First-principles data

amorphous InGaZnO4, In atom (neighbours O at 2.11, 2.17, 2.20, 2.25 and 2.30 Å; H at 1.92 Å; nearest metal Ga at 3.11 Å; 1.92 Å from the defect) at an O vacancy holding one H (charge +1; as H on metal; the missing O was bonded to 3 In and 1 Ga; nearest metals In at 2.2 Å, Ga at 2.3 Å, In at 2.3 Å, In at 2.7 Å and Ga at 3.6 Å) by r2SCAN (remark: not checked against measurements; a learned potential made the glass; without the cell's charged background, about 0.2 eV higher per unit of positive charge; with the core hole its sign may differ) → In 1s BE shift (initial state only) vs. mean In BE of the defect-free film 0.09 eV, initial-state chemical shift of the In 1s XPS binding energy from the same atom's defect-free value -0.01 eV
Co (P63/mmc), cleavage through a sheet of Zr on Co sites in the (0001) plane, Γ_Zr = 4.78 nm⁻² (1 per 4 primitive 2D cells), cell charge q = 0, cut between atomic planes spaced by 1.98 Å, post-cleavage state with Zr on the geometry-optimized surface by PBEsol → workfunction (of the face with Zr) 3.54 eV
fcc Rh Σ3 [1-10] ATGB with (331)/(5 5 11) planes by PBEsol + Landauer transport (remark: the same calculation in r2SCAN missed its lab check) → RA product 0.198 fΩ m², mean electron reflection probability for incidence from the (331) grain 30.5 %, mean electron reflection probability for incidence from the (5 5 11) grain 31.8 %, ballistic Landauer conductance per unit area 1.577 ×10¹⁵ S/m²
wurtzite GaN (P63mc), N_{Ga} defect, N↑ − N↓ equivalent to 1 μB at q = +3 and 0 μB at q = +2 by HSE06 + one-dimensional multiphonon theory (remark: the repulsion is overstated; such values missed their lab check badly, and real capture can be far faster) → hole capture cross section by direct multiphonon emission at room temperature for the defect in charge state +2 1.2e-19 cm², hole capture cross section by direct multiphonon emission at 150 K for the defect in charge state +2 3.7e-21 cm², hole capture cross section by direct multiphonon emission at 450 K for the defect in charge state +2 6e-19 cm², nonradiative hole capture coefficient at room temperature, direct multiphonon emission, for a centre initially in charge state +2 1.2e-12 cm³/s, E_a(σ_p) near 300 K, q = +2 before capture 0.11 eV
Ge(100)-(2×1), with one H on each dimer atom, SiH4 adsorbed, 1.28 nm² cell by HSE06-D3(BJ)//r²SCAN+rVV10 (remark: not checked against measurements) → E_ads of the molecule (negative = bound) -0.32 eV
CoAl (Pm-3m), free-standing 1.84 nm thick (100) film, 13 atomic layers, both faces Al-terminated, 300 K, current along [010], by projection on atomic spheres by PBEsol → proportion of the total ballistic conductance G_bal in atomic plane 7 from the top (a plane of aluminum) 0.5 %
gas-phase DI process e⁻ + Ru(CO)(PH3) → 2e⁻ + Ru(PH3)⁺ + CO by CCSD(T)//ωB97X-D3(BJ) (remark: not checked against measurements; a ground state's spin is unsure) → reaction threshold energy from thermochemistry at 0 K 8.35 eV
reaction Ta((CH3)3CN)(N(CH3)2)3* → Ta((CH3)3CN)(N(CH3)2)2* + N(CH3)2* on Si-terminated TaSi2(10-12) by harmonic transition-state theory on r²SCAN+rVV10//rev-vdW-DF2 (remark: the same calculation in rev-vdW-DF2 missed its lab check on barriers) → lg(k_fwd/s⁻¹) at 200 °C 6.9, lg(k_fwd/s⁻¹) at 300 °C 7.9, lg(k_fwd/s⁻¹) at 400 °C 8.6, base-10 logarithm of the per-site reverse rate constant in s⁻¹ at 300 °C and unit coverages -7.0, log₁₀ of the surface reaction probability per collision from the gas phase at 300 °C 0.0
Al(CH3)3 adsorbed on Al-terminated RuAl(100) precovered with 2.5 acac per nm², 1.61 nm² cell, acac: acetylacetonate by optB88-vdW//rev-vdW-DF2 (remark: the same calculation in rev-vdW-DF2 missed its lab check on clean surfaces) → E_ad (negative = bound) -1.71 eV
amorphous In-Ga-Zn oxide (In:Ga:Zn = 4:2:3), O atom (bonded to 2 In, 1 Ga and 1 Zn; 2.87 Å from the defect) at interstitial H (charge -1; as a hydroxyl; nearest metals Ga at 2.2 Å, Zn at 2.2 Å, Ga at 2.5 Å, Zn at 2.6 Å and In at 3.1 Å) by r2SCAN (remark: not checked against measurements; a learned potential made the glass; metals trap two of the electrons, and in HSE06 such forms are almost never as stable as charge +1; includes a lasting rearrangement of the glass; without the cell's charged background, about 0.2 eV higher per unit of positive charge; with the core hole its sign may differ) → O 1s BE shift (initial state only) vs. mean O BE of the defect-free film 0.07 eV, initial-state chemical shift of the O 1s XPS binding energy from the same atom's defect-free value 0.08 eV
Ti_i (within the layer) in free-standing single-layer InSe by rev-vdW-DF2 → preferred charge state when the Fermi level lies at the middle of the band gap 0.00 e
acetylacetone (enol) adsorbed on Mo(110), with half a layer of O in threefold hollows (2×1), coverage 0.89 per nm², reacted: split into C5H7O2 (on Mo) and H (on Mo), 1 O-H bond opened by vdW-DF2 (remark: not checked against measurements; other products may be lower) → reactive adsorption energy E_ads vs. gas-phase adsorbate (more negative = stronger binding) -1.93 eV